Simulation summary

- Sc2Zn3Al3 [Amm2, No. 38]: r2SCAN interband part of Im ε(ω) at a photon energy of 0.5 eV 69, interband part of Im ε(ω) at a photon energy of 0.75 eV 44, interband part of Im ε(ω) at a photon energy of 1 eV 39, interband part of Im ε(ω) at a photon energy of 1.25 eV 33, interband part of Im ε(ω) at a photon energy of 1.5 eV 33, interband part of Im ε(ω) at a photon energy of 2 eV 23
- ErNiB4 [I4/mmm, No. 139]: r2SCAN interband part of Im ε(ω) at a photon energy of 3 eV 9.7, interband part of Im ε(ω) at a photon energy of 5 eV 7.3
- La2CuZn3 [Fmmm, No. 69]: r2SCAN interband part of Im ε(ω) at a photon energy of 0.5 eV 81, interband part of Im ε(ω) at a photon energy of 0.75 eV 48, interband part of Im ε(ω) at a photon energy of 1 eV 40, interband part of Im ε(ω) at a photon energy of 1.25 eV 36, interband part of Im ε(ω) at a photon energy of 1.5 eV 26, interband part of Im ε(ω) at a photon energy of 2 eV 14
- Sc3CuGe3 [C2/m, No. 12]: r2SCAN interband part of Im ε(ω) at a photon energy of 0.5 eV 62, interband part of Im ε(ω) at a photon energy of 0.75 eV 50, interband part of Im ε(ω) at a photon energy of 1 eV 26, interband part of Im ε(ω) at a photon energy of 1.25 eV 17, interband part of Im ε(ω) at a photon energy of 1.5 eV 14, interband part of Im ε(ω) at a photon energy of 2 eV 18